Calculated properties

Formula; Case; Theory; Shortest Mo-Ru distance [Å]; Bader charge of the Mo solute [e]; Expansion normal to the boundary, relative to the clean one [Å]
Mo guest atoms at the symmetric (101̄3)[12̄10] tilt boundary of hcp Ru; substitutional at Ru site, 1.5 solute atoms/nm²; DFT (r2SCAN); 2.72; 0.84; 0.01